Calculated properties

When nickel monoaluminide [Pm-3m] (in tension along [100], other stresses relaxed) is calculated with r2SCAN (remark: not checked against measurements; approximate; only a few wavevectors were tested), the elastic-instability-limited theoretical strength (true stress) is 30.6 GPa and the nominal tensile strain at the onset of instability is 38.0 %. We ran r2SCAN on cobalt disilicide [Fm-3m] (fluorite-type structure, in biaxial tension in (100), equal strains in the plane, free along its normal) (remark: not checked against measurements; approximate; only a few wavevectors were tested) and found that its σ_true at first loss of stability (by phonon softening) is 26.3 GPa and its in-plane equibiaxial strain ΔL/L0 at which the lattice first becomes unstable is 13.3 %. When tantalum metal [Im-3m] (under a constant hydrostatic pressure of 4 GPa, in tension along [111], other stresses relaxed, stress and strain counted from the hydrostatic state) is calculated with r2SCAN (remark: not checked against measurements; approximate; only a few wavevectors were tested), the σ_true at first loss of stability (by phonon softening) is 23.5 GPa and the nominal tensile strain at the onset of instability is 20.1 %. We ran r2SCAN on ruthenium aluminide [Pm-3m] (in tension along [110], other stresses relaxed) (remark: not checked against measurements; run without spin, though a magnetic state lies lower at the highest stress; approximate; only a few wavevectors were tested) and found that its σ_true at first loss of stability (by phonon softening) is 33.8 GPa and its nominal tensile strain at the onset of instability is 16.3 %.